Calculated properties

crystal & case & theory & remark & result \\
\hline
a-In-Zn-O (cation ratio In:Zn = 1:3) & O atom (bonded to 1 In and 3 Zn; 2.85 Å from the defect) at an O vacancy holding one H (charge -1; as H on metal; the missing O was bonded to 4 Zn; nearest metals Zn at 1.3 Å, Zn at 1.7 Å, Zn at 1.7 Å, Zn at 2.8 Å and In at 3.3 Å) & r2SCAN & not checked against measurements; a learned potential made the glass; it may ionize in a larger cell; metals trap two of the electrons, and in HSE06 such forms are almost never as stable as charge +1; includes a lasting rearrangement of the glass; without the cell's charged background, about 0.2 eV higher per unit of positive charge; with the core hole its sign may differ & O 1s binding energy shift in the initial-state approximation, relative to the O mean in the pristine film 0.07 eV; ΔE_B(O 1s, initial state) with respect to the same site in the defect-free cell -0.10 eV \\
Si-O bond-breaking step in wet etching of low-k SiCOH (modeled by the Si(CH₃)(OH)₂-OSiH₃ cluster) by H₃PO₄ in water & with 3 extra explicit water molecules and 1 M etchant, via an associative route & PBE0-D3(BJ)/SMD//B3LYP-D4 & this method missed its lab check & Gibbs free energy barrier at 25 °C (largest rise from the reactants or any preceding minimum) 82.2 kJ mol⁻¹; log10(k_Eyring/s⁻¹) per bond at 25 °C with 1 mol/L etchant -1.6 \\
the gas-phase ion-pair formation e⁻ + ZrOCl2 → ZrCl2⁺ + O⁻ + e⁻ & - & ωB97M-V//ωB97X-D3(BJ) & not checked against measurements & thermodynamic threshold energy at 0 K 13.28 eV \\
rupture of the silicon-silicon bond in SiH(OSiH₃)(SiH₃)-SiH₃ (a molecular model of native oxide on Si) on attack by the OH⁻ ion in water & with 3 extra explicit water molecules and 1 M etchant, via an associative route & ωB97M-V/SMD//B3LYP-D4 & this method missed its lab check & free energy of the pre-reaction complex with respect to the isolated reactants at 25 °C 33.2 kJ mol⁻¹; G(first intermediate, adduct) − G(separated reactants) at 25 °C 5.8 kJ mol⁻¹; relative Gibbs energy of TS2 (Si-Si cleavage, 25 °C, separated reactants = 0) 13.8 kJ mol⁻¹; free energy of intermediate 2, with the bond cleaved and a new group on the centre, relative to the isolated reactants at 25 °C -1.5 kJ mol⁻¹; Gibbs free energy of TS3 (H transfer) relative to the separated reactants at 25 °C 1.5 kJ mol⁻¹; G(product complex) − G(separated reactants) at 25 °C -107.3 kJ mol⁻¹ \\
Cl-adsorbed bcc Mo(100), 1 Cl atom per simulation cell & lateral cell area of 159 Å² & PBEsol + Boltzmann transport & the same calculation in r2SCAN missed its lab check; the bare face reconstructs in this cell & 1 − p, with p the Fuchs specularity parameter (0 for specular reflection) 0.675; slope of film resistivity versus inverse thickness per surface, thick-film limit 8.27 μΩ cm nm; defect cross-section for diffuse scattering 8.5 Å²; Δ(ρd) at 1 defect/nm², relative to the clean surface 1.04 μΩ cm nm \\
amorphous In-Ga-Zn oxide (In:Ga:Zn = 3:1:2) & In atom (bonded to 5 O; 3.89 Å from the defect) at an O vacancy (charge 0; the missing O was bonded to 1 In, 2 Ga and 1 Zn; nearest metals In at 1.7 Å, Ga at 2.0 Å, Zn at 2.1 Å, Ga at 2.2 Å and In at 3.7 Å) & r2SCAN & such values missed their lab check, which had only other elements; a learned potential made the glass; it may ionize in a larger cell & C_Q (e²qQ/h) of ¹¹⁵In 93 MHz; EFG tensor asymmetry 0.40 \\
excess hydrogen atom in a-TiSi & single cell, lowest-energy site, Ti neighbors at 1.86, 1.86, 1.90 and 1.91 Å & r2SCAN & a learned potential made the glass & H vibrational frequency (frozen host, lowest of three modes) 1161 cm^-1; frozen-host H vibrational frequency ν_2 (second of three in ascending order) 1240 cm^-1; highest of the three local vibrational mode (LVM) frequencies of H in the frozen host 1400 cm^-1 \\
Si(111), with one H on each top Si atom & etch step (*Si)3SiF + HF(g) + H2O(g) → (*Si)2SiF2 + *SiH + H2O(g) (HF breaking the Si-Si back bond, with H2O as the proton's relay), 1.15 nm² cell & transition-state theory on HSE06-D3(BJ)//r2SCAN+rVV10 & r2SCAN+rVV10 missed its lab check on barriers; a lower path may exist; other bonds change too & log10 k (k in s⁻¹) at 25 °C, starting from the adsorbed state -23.0; log10 k (k in s⁻¹) at 250 °C, starting from the adsorbed state -8.4; log10 k (k in s⁻¹) at 600 °C, starting from the adsorbed state -0.6 \\
CH₂C(ads) → CHC(ads) + H(ads) on Si-terminated IrSi(011) (axes b < a < c) & - & rev-vdW-DF2 & this method missed its lab check & activation energy (E_a) relative to the adsorbed reactant state 1.17 eV \\
(101)-oriented alpha-cristobalite SiO₂ with a surface concentration of 4.9 NH₂/nm2 & reaction N-H* + SiCl4 → N-SiCl3* + HCl (first ligand exchange), 1.63 nm² surface cell & r2SCAN+rVV10 & the surface is metastable, as it has a lower form & outward dipole moment change Δμ per cell after the reaction step, relative to the surface before it, excluding any gas-phase product -0.49 e Å \\
an isolated pair of neutral Sr and Xe atoms & lowest electronic state found, classical scattering by the repulsive part of the potential, by centre-of-mass energy & scalar-relativistic CCSD(T) & not checked against measurements & momentum transfer cross-section σ_mt at a collision energy of 100 eV 6.28 Å²; momentum transfer cross-section σ_mt at a collision energy of 300 eV 3.67 Å²; momentum transfer cross-section σ_mt at a collision energy of 1000 eV 1.92 Å²; momentum transfer cross-section σ_mt at a collision energy of 3000 eV 1.01 Å² \\
one Rh atom on free-standing graphene with a divacancy whose 4 rim atoms are replaced by O & - & HSE06+rVV10 on r2SCAN+rVV10 geometries & not checked against measurements & permeation barrier across the sheet, referenced to the landing site 1.94 eV; cross-layer diffusion barrier from the global-minimum site 1.99 eV \\
dissociative ionization of gaseous GeCl₃(OH) by electron impact to give GeCl₃ + OH⁺ + 2 e⁻ & - & ωB97M-V//ωB97X-D3(BJ) & not checked against measurements & thermodynamic threshold energy at 0 K 17.09 eV \\
(111)-oriented SrTiO₃/SrSnO₃ perovskite superlattice & alternating slabs of 1 and 1 cation planes, no applied stress, P21/c, pseudocubic basis (a ≤ b ≤ c) & LDA & the same calculation in r2SCAN+rVV10 missed its lab check; omits the quantum motion that keeps real SrTiO3 non-polar & soft-mode frequency along the a axis 152 cm^-1; soft-mode wavenumber along b 148 cm^-1; soft TO mode frequency for E ∥ c 148 cm^-1; soft-mode fraction of the ionic dielectric constant along a 0.24; fractional soft-mode contribution to ε_ion along b 0.10; c-axis soft-mode contribution normalized to the c-axis ionic dielectric constant 0.10 \\
Ge(111), with one Cl on each top Ge atom & etch step (*Ge)3GeCl + MeOH(g) → (*Ge)3Ge(OCH3) + HCl(g) (MeOH replacing Cl), 1.25 nm² cell & transition-state theory on HSE06-D3(BJ)//r2SCAN+rVV10 with a CCSD(T) cluster correction & r2SCAN+rVV10 missed its lab check on barriers & common logarithm of the rate in s⁻¹ per empty site for crossing the barrier from the gas at 1 Torr and 25 °C -19.1; common logarithm of the rate in s⁻¹ per empty site for crossing the barrier from the gas at 1 Torr and 250 °C -10.8; common logarithm of the rate in s⁻¹ per empty site for crossing the barrier from the gas at 1 Torr and 600 °C -6.2; log₁₀ of the surface reaction rate constant k (s⁻¹) from the adsorbed state at 25 °C -11.8; log₁₀ of the surface reaction rate constant k (s⁻¹) from the adsorbed state at 250 °C -2.6 \\
Si₀.₅Ge₀.₅(100)-(2×1):H (one H per dimer atom) & etch step (*Ge)Si(OH)3 + H2O(g) → *GeH + Si(OH)4(g) (H2O breaking the last Si-Ge back bond; once the site has reacted with 2 H2O), Si center with bond distances of 1.63, 1.64 and 1.64 Å to O and 2.39 Å to Ge before reaction, 2.39 Å bond cleaved, 1.22 nm² simulation cell & HSE06-D3(BJ)//r2SCAN+rVV10 with a ωB97M-V cluster correction & not checked against measurements; may include the relief of strain in an etched pit; one random arrangement of the alloy & energy of reaction for infinitely separated reactants and products -0.89 eV; final-state energy relative to the separated reactants (products still adsorbed) -1.34 eV; E_des of the gaseous product 0.45 eV \\